crystal & space group & theory & strong optical absorption onset E_onset at 10 μm⁻¹ [eV] & 589 nm reflectivity [%] & refractive index n (λ = 589 nm) & 589 nm extinction coefficient & refractive index n (λ = 193 nm) & 193 nm extinction coefficient \\
\hline
VTlBr6 & No. 216 & evGW@r2SCAN & 3.208 & 18.24 & 2.491 & 0.000 & 1.599 & 0.283 \\